Zn2HfO4 (C2/m); B3LYP; ε(0): 15.4
HgGaAlSe4 (I-4); r2SCANh; ε(0): 11.3
Al5As3S3 (Cm); HSEsol; ε(0): 8.8
Bi2TiO5 (Cmc21); r2SCANh; ε(0): 32.7
ZnGaAsS (R3m); r2SCANh; ε(0): 10.5
Mg2CoTa2O8 (C2/c); r2SCAN, with HSE06's ε∞; ε(0): 14.4
Ho3ScO6 (R-3); HSE; ε(0): 12.4
CdZn2Te3 (Imm2); HSEsol; ε(0): 10.0
fergusonite lanthanum orthoniobate (C2/c); HSEsol; ε(0): 21.6; vs observed: static permittivity 20 (ceramic, at microwave frequency)
perovskite dysprosium orthogallate; r2SCAN+rVV10; ε(0): 18.1
tetragonal lithium metaborate; r2SCANh; ε(0): 7.5
chalcopyrite zinc silicon diarsenide; r2SCANh; ε(0): 11.8